## monoclinic Co3Se4
HSE06 results
calculated band gap: 0.00 eV

## RbO3Cl (R3m)
PBE results
remark: doubtful
lattice constant c: 9.220 angstrom
observed: a = 6.092, c = 8.129 Å (KBrO3 type)